Simulation summary

## CdSbS2Cl [#62]
r2SCAN results
wavenumber of the most intense infrared band: 100 cm^-1
integrated molar absorption coefficient of the strongest IR band: 1014 km/mol
total IR intensity: 2229 km/mol
highest polar longitudinal optical phonon frequency: 340 cm^-1